First-principles data

DFT (PBEsol) gives a (110) surface slab of Au2CuTa (~8 Å thick) a calculated VBM–CBM gap of 0.00 eV.